DFT results

* initially clean TiN(100) with 11.2 Cl atoms added per nm², recoil ejection of Cl from the surface, T = 0 K, cell area A = 0.71 nm², outward recoil ⊥ surface, outermost Cl bound to 1 surface Ti: r2SCAN molecular dynamics (remark: not checked against measurements; the fragment may still share charge with the slab where its flight was stopped) residual outward Ek of escaped Cl (est., E_recoil = 3.312 eV) 0.01 eV
* initially adsorbate-free Al(111) slab with Cl added at an areal density of 4.8 nm⁻², recoil ejection of Cl from the surface, T = 0 K, cell area A = 0.83 nm², outward recoil ⊥ surface, outermost Cl bound to 1 surface Al: r2SCAN molecular dynamics (remark: not checked against measurements) residual outward Ek of escaped Cl (est., E_recoil = 6.594 eV) 0.47 eV, residual outward Ek of escaped Cl (est., E_recoil = 7.39 eV) 1.59 eV
* initially bare Cu(100), then modified (added Cl: 3.9 per nm²), recoil ejection of Cl from the surface, kick along the outward normal to the Cl atom, which has 4 Cl-Cu bonds to the surface and is outermost, 1.01 nm² cell at 0 K: r2SCAN molecular dynamics (remark: not checked against measurements; the fragment may still share charge with the slab where its flight was stopped) residual outward Ek of escaped Cl (est., E_recoil = 3.758 eV) 0.13 eV
* initially adsorbate-free W(110) slab with Cl added at an areal density of 10.6 nm⁻², recoil ejection of Cl from the surface, T = 0 K, cell area A = 0.85 nm², outward recoil ⊥ surface, outermost Cl bound to 1 surface W: r2SCAN molecular dynamics (remark: not checked against measurements) residual outward Ek of escaped Cl (est., E_recoil = 5.353 eV) 1.71 eV
* H-passivated Si(100)-2×1 (one H on every dimer atom) after H-to-Cl exchange at an areal density of 1.7 nm⁻², recoil ejection of Cl from the surface, T = 0 K, cell area A = 1.18 nm², outward recoil ⊥ surface, outermost Cl bound to 1 surface Si: r2SCAN molecular dynamics (remark: not checked against measurements) residual outward Ek of escaped Cl (est., E_recoil = 5.013 eV) 0.13 eV, residual outward Ek of escaped Cl (est., E_recoil = 6.092 eV) 1.44 eV
* Si0.5Ge0.5(100)-(2×1), with one H on each dimer atom, then modified (H replaced by Cl: 6.5 per nm²), recoil ejection of Cl from the surface, T = 0 K, cell area A = 1.22 nm², outward recoil ⊥ surface, outermost Cl bound to 1 surface Ge: r2SCAN molecular dynamics (remark: not checked against measurements) residual outward Ek of escaped Cl (est., E_recoil = 4.014 eV) 0.10 eV, residual outward Ek of escaped Cl (est., E_recoil = 5.276 eV) 1.51 eV